Computed values

Formula; System; Method; Remark; s contribution to the local spin moment in the PAW sphere [electrons]; Spin-up minus spin-down p occupancy of the atom's PAW sphere [electrons]; on-site d spin population (PAW sphere) [electrons]
amorphous InGaZnO4 of low density (5.53 g/cm³); "In atom (neighbours O at 2.02, 2.03, 2.05, 2.21 and 2.44 Å; nearest metal Ga at 3.14 Å; 4.86 Å from the defect) at an O vacancy (charge +1; the missing O was bonded to 2 In and 2 Ga; nearest metals Ga at 1.9 Å, In at 2.1 Å, Ga at 2.5 Å, In at 2.6 Å and Ga at 3.4 Å)"; HSE06 on r2SCAN geometries; "a learned potential made the glass; this form is never the stable one in HSE06"; 0.004; 0.003; 0.000